DFT results

surface-bound Al(CH3CH(CH2)CH3)F2 on CoAl (110), Al/Co-terminated was studied in rev-vdW-DF2, where its adsorption-induced change in zero-point energy equals -0.04 eV, its net charge of the adsorbed species by Bader analysis equals -0.35 e, its ΔΦ upon adsorption (1 adsorbate per 0.91 nm²) equals -0.21 eV and its highest adsorbate normal-mode frequency (harmonic approximation) equals 2990 1/cm.
Within rev-vdW-DF2, NHNH_ads on molybdenum (321) is found to have an adsorption-induced change in zero-point energy of 0.05 eV, a net charge of the adsorbed species by Bader analysis of -1.00 e, a ΔΦ upon adsorption (1 adsorbate per 1.11 nm²) of -0.47 eV and a highest adsorbate normal-mode frequency (harmonic approximation) of 3340 1/cm.
Within rev-vdW-DF2, Ir(211) with adsorbed N2H4 is found to have an adsorption-induced change in zero-point energy of 0.09 eV, a net charge of the adsorbed species by Bader analysis of 0.29 e, a ΔΦ upon adsorption (1 adsorbate per 1.09 nm²) of -1.60 eV and a highest adsorbate normal-mode frequency (harmonic approximation) of 3404 1/cm.
Within rev-vdW-DF2, CH3F adsorbed on Si-terminated IrSi(011) (axes b < a < c) is found to have an adsorption-induced change in zero-point energy of 0.03 eV, a net charge of the adsorbed species by Bader analysis of -0.03 e, a ΔΦ upon adsorption (1 adsorbate per 1.57 nm²) of -0.42 eV and a highest adsorbate normal-mode frequency (harmonic approximation) of 3086 1/cm.
BF3_ads on tungsten (110) was studied in rev-vdW-DF2, where its adsorption-induced change in zero-point energy equals -0.02 eV, its net charge of the adsorbed species by Bader analysis equals -0.83 e, its ΔΦ upon adsorption (1 adsorbate per 1.14 nm²) equals 0.14 eV and its highest adsorbate normal-mode frequency (harmonic approximation) equals 1024 1/cm.
cymene adsorbed on Ru(0001) (cymene: p-cymene) was studied in rev-vdW-DF2, where its adsorption-induced change in zero-point energy equals -0.1 eV, its net charge of the adsorbed species by Bader analysis equals -0.31 e, its ΔΦ upon adsorption (1 adsorbate per 1.59 nm²) equals -1.04 eV and its highest adsorbate normal-mode frequency (harmonic approximation) equals 3092 1/cm.
adsorbed SiBrI3 on Si-terminated Mo3Si(110) was studied in rev-vdW-DF2, where its adsorption-induced change in zero-point energy equals 0 eV, its net charge of the adsorbed species by Bader analysis equals -0.58 e, its ΔΦ upon adsorption (1 adsorbate per 1.35 nm²) equals 0.30 eV and its highest adsorbate normal-mode frequency (harmonic approximation) equals 386 1/cm.
CH3C(CH3)NC(CH3)O_ads on copper (111) was studied in rev-vdW-DF2, where its adsorption-induced change in zero-point energy equals 0.02 eV, its net charge of the adsorbed species by Bader analysis equals -0.70 e, its ΔΦ upon adsorption (1 adsorbate per 0.9 nm²) equals -0.95 eV and its highest adsorbate normal-mode frequency (harmonic approximation) equals 3079 1/cm.
Within rev-vdW-DF2, C2H4/β-Mo2N(001) (mixed Mo/N termination) is found to have an adsorption-induced change in zero-point energy of -0.06 eV, a net charge of the adsorbed species by Bader analysis of -0.73 e, a ΔΦ upon adsorption (1 adsorbate per 1.08 nm²) of -0.22 eV and a highest adsorbate normal-mode frequency (harmonic approximation) of 2803 1/cm.
Within rev-vdW-DF2, CoCp(CO)2 adsorbed on Co/Si-terminated CoSi(100) is found to have an adsorption-induced change in zero-point energy of 0.01 eV, a net charge of the adsorbed species by Bader analysis of -0.18 e, a ΔΦ upon adsorption (1 adsorbate per 1.56 nm²) of -0.51 eV and a highest adsorbate normal-mode frequency (harmonic approximation) of 3156 1/cm.
cyclo[C(CH2CH3)CH2CH2CH2CH] adsorbed on Ru/Si-terminated CsCl-type RuSi(110) was studied in rev-vdW-DF2, where its adsorption-induced change in zero-point energy equals 0 eV, its net charge of the adsorbed species by Bader analysis equals -0.10 e, its ΔΦ upon adsorption (1 adsorbate per 0.97 nm²) equals -1.02 eV and its highest adsorbate normal-mode frequency (harmonic approximation) equals 3037 1/cm.
atomic Cl adsorbed on Si/Ti-terminated C54-TiSi2(131) (axes a < b < c) was studied in rev-vdW-DF2, where its adsorption-induced change in zero-point energy equals 0.03 eV, its net charge of the adsorbed species by Bader analysis equals -0.59 e, its ΔΦ upon adsorption (1 adsorbate per 1.11 nm²) equals 0.54 eV and its highest adsorbate normal-mode frequency (harmonic approximation) equals 306 1/cm.
SiCl2_ads on nickel (111) was studied in rev-vdW-DF2, where its adsorption-induced change in zero-point energy equals 0.04 eV, its net charge of the adsorbed species by Bader analysis equals 0.21 e, its ΔΦ upon adsorption (1 adsorbate per 0.85 nm²) equals 0.05 eV and its highest adsorbate normal-mode frequency (harmonic approximation) equals 554 1/cm.
Within rev-vdW-DF2, C2H2 on the mixed nickel/silicon-terminated NiSi (111) surface is found to have an adsorption-induced change in zero-point energy of 0.12 eV, a net charge of the adsorbed species by Bader analysis of -1.45 e, a ΔΦ upon adsorption (1 adsorbate per 1.16 nm²) of -0.32 eV and a highest adsorbate normal-mode frequency (harmonic approximation) of 3033 1/cm.
CpH adsorbed on N-terminated ε-TaN(10-11) was studied in rev-vdW-DF2, where its adsorption-induced change in zero-point energy equals -0.01 eV, its net charge of the adsorbed species by Bader analysis equals -1.26 e, its ΔΦ upon adsorption (1 adsorbate per 1.12 nm²) equals -0.16 eV and its highest adsorbate normal-mode frequency (harmonic approximation) equals 3019 1/cm.
CO2_ads on rhodium (111) was studied in rev-vdW-DF2, where its adsorption-induced change in zero-point energy equals 0.01 eV, its net charge of the adsorbed species by Bader analysis equals -0.04 e, its ΔΦ upon adsorption (1 adsorbate per 1.01 nm²) equals -0.09 eV and its highest adsorbate normal-mode frequency (harmonic approximation) equals 2323 1/cm.
Within rev-vdW-DF2, CH2CCH2 adsorbed on Si-terminated NiSi2(111) is found to have an adsorption-induced change in zero-point energy of 0.09 eV, a net charge of the adsorbed species by Bader analysis of -1.77 e, a ΔΦ upon adsorption (1 adsorbate per 1.15 nm²) of -0.32 eV and a highest adsorbate normal-mode frequency (harmonic approximation) of 2989 1/cm.
adsorbed CH3NH2 on Si-terminated TaSi2(10-12) was studied in rev-vdW-DF2, where its adsorption-induced change in zero-point energy equals 0.09 eV, its net charge of the adsorbed species by Bader analysis equals 0.04 e, its ΔΦ upon adsorption (1 adsorbate per 1.53 nm²) equals -0.66 eV and its highest adsorbate normal-mode frequency (harmonic approximation) equals 3392 1/cm.
Within rev-vdW-DF2, adsorbed SiH3Cl on Si-terminated Mo5Si3(110) is found to have an adsorption-induced change in zero-point energy of -0.01 eV, a net charge of the adsorbed species by Bader analysis of -0.40 e, a ΔΦ upon adsorption (1 adsorbate per 1.01 nm²) of 0.08 eV and a highest adsorbate normal-mode frequency (harmonic approximation) of 2142 1/cm.
Within rev-vdW-DF2, Co(iPr-amd)2 adsorbed on Si-terminated CoSi2(111) (iPr-amd: N,N'-diisopropylacetamidinate) is found to have an adsorption-induced change in zero-point energy of 0.07 eV, a net charge of the adsorbed species by Bader analysis of -0.81 e, a ΔΦ upon adsorption (1 adsorbate per 1.49 nm²) of -1.70 eV and a highest adsorbate normal-mode frequency (harmonic approximation) of 3067 1/cm.
adsorbed Al(C2H5)2I on Al-terminated Al3Ti(110) was studied in rev-vdW-DF2 (remark: some starts fell apart, so it may be short-lived), where its adsorption-induced change in zero-point energy equals -0.01 eV, its net charge of the adsorbed species by Bader analysis equals -0.61 e, its ΔΦ upon adsorption (1 adsorbate per 1.4 nm²) equals 0.24 eV and its highest adsorbate normal-mode frequency (harmonic approximation) equals 2997 1/cm.
Within rev-vdW-DF2, CH3CHCHC(CH3)O adsorbed on θ-CuAl2(001) with Al termination is found to have an adsorption-induced change in zero-point energy of 0.02 eV, a net charge of the adsorbed species by Bader analysis of -1.60 e, a ΔΦ upon adsorption (1 adsorbate per 1.46 nm²) of -0.35 eV and a highest adsorbate normal-mode frequency (harmonic approximation) of 3038 1/cm.
Within rev-vdW-DF2, the Al(N(CH3)2)Cl2 surface species on γ-TiAl(110) cut so that Al forms the outermost layer is found to have an adsorption-induced change in zero-point energy of 0.02 eV, a net charge of the adsorbed species by Bader analysis of -1.14 e, a ΔΦ upon adsorption (1 adsorbate per 1.37 nm²) of 0.17 eV and a highest adsorbate normal-mode frequency (harmonic approximation) of 3005 1/cm.
AlHF2 adsorbed on Al-terminated RuAl(100) was studied in rev-vdW-DF2, where its adsorption-induced change in zero-point energy equals 0.03 eV, its net charge of the adsorbed species by Bader analysis equals -0.45 e, its ΔΦ upon adsorption (1 adsorbate per 1.07 nm²) equals 0.57 eV and its highest adsorbate normal-mode frequency (harmonic approximation) equals 1839 1/cm.
Within rev-vdW-DF2, adsorbed CH3CH2CH2CH3 on Si-terminated NbSi2(10-12) is found to have an adsorption-induced change in zero-point energy of 0 eV, a net charge of the adsorbed species by Bader analysis of -0.06 e, a ΔΦ upon adsorption (1 adsorbate per 1.53 nm²) of -0.10 eV and a highest adsorbate normal-mode frequency (harmonic approximation) of 2996 1/cm.
adsorbed AlH2I on Al-terminated Al3Ta(110) was studied in rev-vdW-DF2, where its adsorption-induced change in zero-point energy equals 0.06 eV, its net charge of the adsorbed species by Bader analysis equals -0.92 e, its ΔΦ upon adsorption (1 adsorbate per 1.4 nm²) equals 0.31 eV and its highest adsorbate normal-mode frequency (harmonic approximation) equals 1260 1/cm.
AlH(N(CH3)2)2 adsorbed on the mixed Al/Sc termination of Al3Sc(111) was studied in rev-vdW-DF2, where its adsorption-induced change in zero-point energy equals 0.04 eV, its net charge of the adsorbed species by Bader analysis equals -0.48 e, its ΔΦ upon adsorption (1 adsorbate per 1.16 nm²) equals -0.50 eV and its highest adsorbate normal-mode frequency (harmonic approximation) equals 2994 1/cm.
Within rev-vdW-DF2, the Si-terminated HfSi(210) slab with CH3NCH2 adsorbed (bulk axes b < c < a) is found to have an adsorption-induced change in zero-point energy of 0.03 eV, a net charge of the adsorbed species by Bader analysis of -1.17 e, a ΔΦ upon adsorption (1 adsorbate per 1.07 nm²) of -0.51 eV and a highest adsorbate normal-mode frequency (harmonic approximation) of 3013 1/cm.
CH3NH2 on Si-terminated h-MoSi2(10-11) was studied in rev-vdW-DF2, where its adsorption-induced change in zero-point energy equals 0.09 eV, its net charge of the adsorbed species by Bader analysis equals -0.03 e, its ΔΦ upon adsorption (1 adsorbate per 1.07 nm²) equals -0.92 eV and its highest adsorbate normal-mode frequency (harmonic approximation) equals 3308 1/cm.
Within rev-vdW-DF2, CH3CCH adsorbed on Ni-terminated δ-Ni2Si(100) (axes b < a < c) is found to have an adsorption-induced change in zero-point energy of 0.06 eV, a net charge of the adsorbed species by Bader analysis of -1.25 e, a ΔΦ upon adsorption (1 adsorbate per 1.05 nm²) of -0.46 eV and a highest adsorbate normal-mode frequency (harmonic approximation) of 3006 1/cm.